* half-Heusler HfPdSn, p-type conduction: HSE06+SOC S at carrier concentration 1e+18 cm⁻³ and T = 300 K 567 μV K⁻¹, S at carrier concentration 1e+19 cm⁻³ and T = 300 K 369 μV K⁻¹, S at carrier concentration 1e+20 cm⁻³ and T = 300 K 180 μV K⁻¹, S at carrier concentration 1e+21 cm⁻³ and T = 300 K 46 μV K⁻¹
* BaCdPF in P4/nmm, p-type conduction: r2SCAN+SOC S at carrier concentration 1e+18 cm⁻³ and T = 300 K 595 μV K⁻¹, S at carrier concentration 1e+19 cm⁻³ and T = 300 K 398 μV K⁻¹, S at carrier concentration 1e+20 cm⁻³ and T = 300 K 208 μV K⁻¹, S at carrier concentration 1e+21 cm⁻³ and T = 300 K 46 μV K⁻¹
* LiGaAs2O7 in C2, holes: HSE06+SOC S at carrier concentration 1e+18 cm⁻³ and T = 300 K 706 μV K⁻¹, S at carrier concentration 1e+19 cm⁻³ and T = 300 K 508 μV K⁻¹, S at carrier concentration 1e+20 cm⁻³ and T = 300 K 313 μV K⁻¹, S at carrier concentration 1e+21 cm⁻³ and T = 300 K 144 μV K⁻¹
* TiGeTe6 in C2/m, p-type conduction: HSE06+SOC S at carrier concentration 1e+18 cm⁻³ and T = 300 K 499 μV K⁻¹, S at carrier concentration 1e+19 cm⁻³ and T = 300 K 305 μV K⁻¹, S at carrier concentration 1e+20 cm⁻³ and T = 300 K 135 μV K⁻¹, S at carrier concentration 1e+21 cm⁻³ and T = 300 K -1 μV K⁻¹
* Mg2GaPN4 in Pmn21, p-type conduction: HSE06+SOC S at carrier concentration 1e+18 cm⁻³ and T = 300 K 664 μV K⁻¹, S at carrier concentration 1e+19 cm⁻³ and T = 300 K 466 μV K⁻¹, S at carrier concentration 1e+20 cm⁻³ and T = 300 K 271 μV K⁻¹, S at carrier concentration 1e+21 cm⁻³ and T = 300 K 91 μV K⁻¹
* BiInSe2 in R3m, electrons: r2SCAN+SOC (remark: The undoped crystal's own electrons and holes change the coefficient by 10 μV/K or more up to 10¹⁸ per cm³ at 300 K, up to 10¹⁹ at 600 K and up to 10²⁰ at 900 K, and the second set's often at heavier doping and lower temperature too. Those values, of which some even have their sign reversed, hang on the gap, and on giving electrons and holes the same relaxation time. r2SCAN usually makes a gap too narrow. HSE06 gives these bands a gap of 0.20 eV) S at carrier concentration 1e+18 cm⁻³ and T = 300 K -322 μV K⁻¹, S at carrier concentration 1e+19 cm⁻³ and T = 300 K -153 μV K⁻¹, S at carrier concentration 1e+20 cm⁻³ and T = 300 K -87 μV K⁻¹, S at carrier concentration 1e+21 cm⁻³ and T = 300 K -37 μV K⁻¹
* SrAg2V4O12 in P4/nbm, electron transport: HSE06+SOC (remark: The electrons are so heavy that they may hop rather than move in bands, which the calculation assumes) S at carrier concentration 1e+18 cm⁻³ and T = 300 K -746 μV K⁻¹, S at carrier concentration 1e+19 cm⁻³ and T = 300 K -548 μV K⁻¹, S at carrier concentration 1e+20 cm⁻³ and T = 300 K -350 μV K⁻¹, S at carrier concentration 1e+21 cm⁻³ and T = 300 K -152 μV K⁻¹
* strontium nitride fluoride in Fd-3m, p-type conduction: HSE06+SOC (remark: The holes are so heavy that they may hop rather than move in bands, which the calculation assumes) S at carrier concentration 1e+18 cm⁻³ and T = 300 K 788 μV K⁻¹, S at carrier concentration 1e+19 cm⁻³ and T = 300 K 590 μV K⁻¹, S at carrier concentration 1e+20 cm⁻³ and T = 300 K 392 μV K⁻¹, S at carrier concentration 1e+21 cm⁻³ and T = 300 K 195 μV K⁻¹